DFT results

Formula & Space group & Functional & Formation energy per atom [eV/atom] \\
\hline
iron germanium sulfide & I-4, tetragonal & r²SCAN & -0.49 \\